[r²SCAN+rVV10] BiIn4Te3 (R-3m): net spin moment = 0.0 Bohr magnetons per atom
[r²SCAN+rVV10] silver orthovanadate (C2/c): net spin moment = 0.0 Bohr magnetons per atom
[r2SCAN] CaAu6Si2 (R-3m): net spin moment = 0.0 Bohr magnetons per atom
[r2SCAN] Ti8C2N3 (C2/m): net spin moment = 0.0 Bohr magnetons per atom
[r2SCAN] Hg3Pb4 (Cm): net spin moment = 0.0 Bohr magnetons per atom
[r²SCAN+rVV10] ScInSn (Cmcm): net spin moment = 0.0 Bohr magnetons per atom
[r²SCAN+U] Zn9Mn3(PO4)8 (P-1) (remark: the magnetic order is undecided): net spin moment = 0.1 Bohr magnetons per atom
[r2SCAN] Sc2ZrN3 (P-3m1): net spin moment = 0.0 Bohr magnetons per atom
[r2SCAN] CaTm3Mn4Si4 (P4mm) (remark: 4f moments left out): net spin moment = 0.0 Bohr magnetons per atom
[r2SCAN] olivine LiInGeO4: net spin moment = 0.0 Bohr magnetons per atom
[r²SCAN+rVV10] SrAs (P-62m): net spin moment = 0.0 Bohr magnetons per atom
[r²SCAN+D4] HfSeS (P3m1): net spin moment = 0.0 Bohr magnetons per atom
[r2SCAN] InGeO3 (P-31m): net spin moment = 0.0 Bohr magnetons per atom
[r2SCAN] perovskite magnesium metagermanate (Pnma): net spin moment = 0.0 Bohr magnetons per atom
[HSE06] Sr3Ge2O7 (I4/mmm): net spin moment = 0.0 Bohr magnetons per atom
[r²SCAN+U] TiSnO4 (P-421m): net spin moment = 0.0 Bohr magnetons per atom